Simulation summary

Within r2SCAN+rVV10+SOC, Au₂CdZr₃ (P4/mmm) is found to have an enthalpy of formation of -0.42 eV/atom.